Crystal	System	Theory	Remark	Energy above the bulk P42/mnm rutile phase [meV per cation]	Energy of the parent bulk crystal relative to bulk rutile (P42/mnm) [meV per cation]
4-cation-layer free-standing (001) slab of α-PbO2-structured TiO2 (Pbcn)	indexed on a 4.5 × 5.5 × 4.9 Å cell, bare	r2SCAN on r2SCAN+rVV10 geometries	not checked against measurements; these methods wrongly put other TiO2 phases below rutile	476.8	-19.5